Calculated properties

DFT (r2SCAN) gives an isolated 1.91 nm thick (10-10) slab of Re (space group #194) (16 atomic layers, both faces Re-terminated and cut 0.80 Å above the next layer) a relaxed interlayer distance between layers 1 and 2 from the top of 0.667 angstrom, a relaxed interlayer distance between layers 2 and 3 from the top of 1.590 angstrom and a relaxed interlayer distance between layers 3 and 4 from the top of 0.783 angstrom.